r2SCAN predicts that As substituting for Si at the (114)[1-10] symmetric tilt grain boundary in C11b WSi2 (substituting for Si 0.2 Å from the boundary plane, one solute atom per 0.82 nm²) (remark: not checked against measurements) has a solute segregation energy, referenced to a substitutional site in bulk WSi2 (negative values favour segregation) of -0.29 eV.
r2SCAN gives Cl-for-Si substitution at the CSL interface of tetragonal WSi2(110) and TiN(111) (N-terminated) (solute on the most open Si site, one per 0.71 nm², 4:9 cell match, 0.2° rotation, TiN strain 1.2% and 0.4%) (remark: not checked against measurements; an idealized interface, with no sites tried inside the TiN) a solute segregation energy, referenced to a substitutional site in bulk WSi2 (negative values favour segregation) of -3.14 eV.